{"compound": "the Σ97 (940)[001] symmetric tilt grain boundary in fcc Cu", "method": "r2SCAN meta-GGA", "remark": "this method missed its lab check", "grain boundary energy [J/m²]": 1.062, "excess volume per area [Å]": 0.32}
{"compound": "amorphous InGaZnO4", "system": "O atom (bonded to 2 In and 2 Zn; 3.70 Å from the defect) at an O vacancy (charge 0; the missing O was bonded to 1 In and 2 Zn; nearest metals Zn at 1.9 Å, In at 1.9 Å, Zn at 2.3 Å, Ga at 2.8 Å and Ga at 3.0 Å)", "method": "LAK on r2SCAN geometries", "remark": "such values missed their lab check; a learned potential made the glass", "quadrupole coupling C_Q of ¹⁷O [MHz]": 3.06}
{"compound": "rock salt ZrN", "space_group": "No. 225", "method": "RPBE", "remark": "not checked against measurements; the phonons aren't converged", "electron-phonon coupling constant λ": 0.775, "transport electron-phonon coupling constant λ_tr": 1.03, "logarithmic average phonon energy ω_log [meV]": 28.8, "lab value": "electron–phonon coupling constant = 0.67"}
{"compound": "dissociation of adsorbed HI into adsorbed H and I on N/Ti-terminated TiN(100)", "method": "RPBE//rev-vdW-DF2", "remark": "the saddle is mainly another motion than the bond's breaking", "activation barrier from the adsorbed reactant [eV]": 0.04, "energy of the transition state relative to the gas-phase reactant [eV]": 0.11}
{"compound": "bond cleavage in Mo(NH3)* yielding Mo(NH2)* and H* on the Mo/N-terminated (001) facet of β-phase Mo2N", "method": "RPBE//rev-vdW-DF2", "remark": "this method puts whole depositions too far uphill", "reaction energy (each species adsorbed separately) [eV]": -0.24}
{"compound": "fragmentation of a free BaH molecule into Ba⁺ + H⁻ by inelastic electron scattering", "method": "PBE0-D3(BJ)//ωB97X-D3(BJ)", "remark": "not checked against measurements", "thermochemical threshold energy at 0 K [eV]": 6.67}
{"compound": "initially bare Si0.5Ge0.5(100), with buckled dimers (p(2×2)), after adsorbing 13.1 Br per nm²", "system": "1.23 nm² cell", "method": "r2SCAN+rVV10", "remark": "a rebuilt layer, which a real surface needn't reach; one random arrangement of the alloy", "mean Bader charge before the modification (lifted surface Ge bonded to 1 Br of the added atoms) [e]": -0.03, "mean Bader charge after the modification (lifted surface Ge bonded to 1 Br of the added atoms) [e]": 0.34, "mean length of the intact back bonds to Si before the modification (lifted surface Ge bonded to 1 Br of the added atoms) [Å]": 2.443, "mean length of the intact back bonds to Si after the modification (lifted surface Ge bonded to 1 Br of the added atoms) [Å]": 2.421}
{"compound": "adsorbed Al(CH3)2Cl2 on Al-terminated Al3Ta(110)", "method": "rev-vdW-DF2", "remark": "this method missed its lab check", "formation energy (against Al(s), CH4(g), HCl(g) and H2(g)) [eV]": -2.77}